Simulation summary

With HSE, we obtain for K3CuO2 (space group No. 139) a computed smallest direct gap of 2.96 eV.
With RPBE, we obtain for the (001) face of MgAu8 (space group No. 12) a RPBE-calculated oxygen adsorption energy ΔE_O* of 2.81 eV.
With r2SCAN+rVV10, we obtain for Li8HgCd3Cl16 (space group No. 10) a theoretical density of 3.30 g/cc and a cohesive energy of 3.08 eV/atom.
Calculations on Si7P6S2 (space group No. 10) with r²SCAN yield an enthalpy of formation of -0.25 eV/atom.
With r2SCAN+rVV10, we obtain for Sn4As3 (space group R-3m) a theoretical density of 6.66 g/cc, an E_compound − E_competing phases of -7 meV per atom, a cohesive energy of 3.38 eV/atom and a DOS(E_F) of 0.26 per eV per atom.
Calculations on LiAsClF5 (space group No. 1) with r2SCAN+rVV10 yield an average volume per atom of 13.8 Å3/atom.
With r²SCAN, we obtain for Sr3Y5Pt8 (space group No. 221) a theoretical density of 10.63 g/cc, an E_compound − E_competing phases of 116 meV per atom, a cohesive energy of 5.53 eV/atom and a DOS(E_F) of 0.45 per eV per atom.
With r2SCAN+rVV10, we obtain for the (0001) face of CsLaSeS (space group No. 156) (remark: may be polar) a surface energy σ of 1.08 J/m².